Simulation summary

Calculations on the 180° domain wall on (010) in polar orthorhombic (Pca21) Hf0.5Zr0.5O2 (with the tetragonal pattern kept and the polar layers shifted by half a cell, cations ordered in planes that alternate along c, at -1% biaxial strain across the polar axis) with HSE06 on r2SCAN+rVV10 geometries (remark: not checked against measurements) yield a theoretical band gap (of a single domain, on the supercell's k-mesh) of 5.64 eV, a theoretical band gap (with the walls, on the supercell's k-mesh) of 5.59 eV, a VBM shift relative to a single domain of 0.07 eV and a CBM shift with respect to the single domain of 0.01 eV. Calculations on gaseous Ni(EtCp)(OH)⁺ (doublet, cation of: (ethylcyclopentadienyl)(hydroxo)nickel) with ωB97X-D3(BJ) yield a shortest distance from the central nickel atom to a ligand carbon atom of 2.071 Å, a longest Ni–C distance from the central atom to a ligand of 2.160 Å, a R_Ni–O of 1.693 Å and a EtCp-Ni-O angle of 155 degrees. With DFT-LDA, we obtain for wurtzite AlN in which Ca replaces 18.8% of the cations and 6.25% of the N sites are left vacant for charge compensation (fully relaxed Al39Ca9N45 supercell, one special quasi-random structure) a piezoelectrically stiffened longitudinal sound velocity along the c axis of 8.14 km s⁻¹. With r2SCAN+rVV10, we obtain for the etch step (*NH)2(*O)SiF + HF(g) → (*NH)2SiF2 + *OH (HF breaking the Si-O back bond) on a-Si2N2O (1.7 NH2 nm⁻², 3.4 OH nm⁻², 3.4 NH nm⁻²) (Si center with initial d(Si–F) = 1.59 Å, d(Si–O) = 1.64 Å and d(Si–N) = 1.69, 1.71 Å, breaking the 1.64 Å bond, cell area 1.18 nm²) (remark: one patch of a glass that a learned potential made; one site of one small amorphous model; the surface is metastable, as it has a lower form) an E_HOMO − E_vac of the slab before reaction of -5.53 eV, an E_LUMO − E_vac of the slab before reaction of -1.09 eV, a difference in outward supercell dipole between the transition state and the starting surface (TS minus surface) of -0.21 e Å and a transition-state Hirshfeld charge of the reacting oxygen atom of -0.18 e. With r2SCAN on r2SCAN+rVV10 geometries, we obtain for a P atom (bonded to 3 Cl, and to Cu of the surface) of intact adsorbed PCl3 on bare Cu(111) (coverage 1.14 per nm²) (remark: at best metastable, as a reacted form is lower) a ground-state Bader charge of P of 1.48 e, a Bader charge on core-ionised P, counting the hole's positive charge of 0.61 e and an increase in the adsorbate's Bader electron population with the core hole (an overestimate of the charge transfer) of 1.04. With HSE06 hybrid DFT, we obtain for As on S's site in zinc-blende ZnS in F-43m (remark: not checked against measurements) a zero-phonon line energy E_ZPL for capture of an electron by the defect with charge 0 of 2.27 eV, a relaxation energy for electron capture in charge state 0 of 0.51 eV, a mean phonon energy of the q → q − 1 electron-capture transition with q = 0 of 29 meV, a lower limit of the Huang-Rhys parameter for electron capture at q = 0 of 17.6, a classical electron capture barrier ΔEb (initial charge 0) of 1.51 eV and a luminescence band maximum for radiative capture of an electron by the defect with charge 0 of 1.76 eV. Calculations on the aqueous cleavage of the Si-N bond of Si(NH2)2(OH)-N(SiH3)2 (a cluster model of silicon nitride) by water (3 further explicit waters, in pure water, associative path) with PBE0-D3(BJ)/SMD//B3LYP-D4 (remark: this method missed its lab check; probably overstates the barrier, as another protonated group would leave first; ωB97M-V's Si-N barriers are far below those from measured etch rates) yield an activation free energy at 25 °C (largest rise from the reactants or any earlier minimum, on or off the pathway) of 73.1 kJ mol⁻¹ and a common logarithm of the transition-state theory (TST) rate per bond per second in pure water at 25 °C of 0.0. With r2SCAN on HSE06 geometries, we obtain for a Ta_i center in m-HfO2 (charge -2, spin 1/2, about C1 symmetry, nucleus: Hf with 7 O at 2.04 to 2.28 Å, 3.5 Å from the atom with the most spin) (remark: hardly checked against measurements for such a metal; this charge is never the stable one; the orbital term is left out, and may be large; the isotropic part lacks core polarization) an A_iso(¹⁷⁷Hf) of -11.7 MHz and a dipolar ¹⁷⁷Hf hyperfine coupling constant T (A∥ = a_iso + 2T) of -0.45 MHz.